Q: What does r2SCAN+rVV10 with HSE06 band edges give for the orthorhombic Cu3AsS4(010)/cubic GeTe(111) interface?
A: The valence band offset (Cu3AsS4 relative to GeTe) is -0.52 eV and the conduction band offset (Cu3AsS4 relative to GeTe) is 0.17 eV.

Q: What does DFT-r2SCAN give for the Al2O3/crystalline Mo3TaN4 interface, with 4.5 interfacial O atoms per nm² (remark: a learned potential made the glass)?
A: The vacuum work function of the separated metal slab is 5.689 eV.

Task: estimate the r2SCAN+rVV10 result for Ca(111) on O-terminated delafossite-structured PdCoO2(0001) (remark: this method failed its lab check).
Answer: work of separation (WoS) 5.29 J m⁻², adhesion energy W_ad (capped at twice the metal's surface energy) 1.12 J m⁻² and contact angle 0 degrees

Task: estimate the DFT-r2SCAN result for ScGa on Ge(001).
Answer: interface energy per unit area -0.36 J m⁻²

Task: estimate the r2SCAN+rVV10 result for orthorhombic GeSe(100) on an orthorhombic BaCu4S3(011) substrate.
Answer: work of interfacial separation 0.50 J m⁻², closest atomic contact across the interface 2.38 Å and dipole-induced potential shift at the interface -0.10 eV

Q: What does DFT-r2SCAN give for the HfSiO4/crystalline MoPd interface (remark: a learned potential made the glass)?
A: The vacuum work function of the separated metal slab is 4.572 eV and the unrelaxed interfacial separation energy per unit area is 1.231 J m⁻².

Q: What does DFT-r2SCAN give for a Nb3Ir/Si(001) stack?
A: The interface energy per unit area is 0.09 J m⁻².

Q: What does r2SCAN+rVV10 with HSE06 band edges give for the cubic MgTe2(110)/tetragonal Ga2AsP(100) [zincblende (110)] interface?
A: The valence band offset (MgTe2 relative to Ga2AsP) is -0.29 eV and the conduction band offset (MgTe2 relative to Ga2AsP) is -0.31 eV.